MoO((CH₃)₃CN) on Mo(110); rev-vdW-DF2 (remark: a ligand is bound by another atom than usual); d_C–N of the adsorbed species 1.48 angstrom; d_Mo–O of the adsorbed species 2.07 angstrom
HCN on Al-terminated RuAl(100); rev-vdW-DF2; d_C–N of the adsorbed species 1.37 angstrom
SiCl₃N(CH₃)₂ on Si-terminated C54-TiSi₂(111); rev-vdW-DF2; d_C–N of the adsorbed species 1.47 angstrom; d_N–Si of the adsorbed species 1.73 angstrom; largest Si-Cl bond length inside the adsorbate 2.06 angstrom